First-principles data

According to r²SCAN, a substitutional Cd impurity at the In site in Sc₃In₂Te₆ in C2/m, no. 12 (1 in 6) has a lattice parameter a of 7.273 Å, a unit-cell parameter b of 12.59 Å, a c-axis length of 7.889 Å, an average nearest-neighbor distance at the 6-coordinate dopant site of 3.129 Å and a relative variation of the volume per atom of -0.982 %.
At the PET-MAD-S 1.6 (machine-learned potential) level, a substitutional Al impurity at the Mo site in γ-MoC (1 in 18) shows a substitutional energy of 1.67 eV.